{"compound": "FeCrNb2O8", "space_group": "P2", "method": "r²SCAN+U", "volume [Å³ per atom]": 10.8}
{"compound": "ThCoP", "space_group": "P63/mmc", "system": "no spin", "method": "r2SCAN", "volume [Å³ per atom]": 18.0}